Computed values

TiAu2 in P6/mmm | MACE-MPA-0 (machine-learned potential) | G_Hill: 36.40 GPa | E_Hill: 100.7 GPa | elastic stiffness c11: 247.6 GPa | elastic stiffness c12: 173.6 GPa | elastic stiffness c13: 59.41 GPa | elastic stiffness c33: 239.3 GPa
Ta3NbW2Co2 in Pmm2 | MACE-MPA-0 (machine-learned potential) | G_Hill: 72.08 GPa | E_Hill: 195.6 GPa | isotropic Poisson ratio (VRH): 0.357 | polycrystalline P-wave velocity: 4.672 km s⁻¹ | polycrystalline shear wave velocity: 2.205 km s⁻¹ | ΘD (elastic): 295.0 K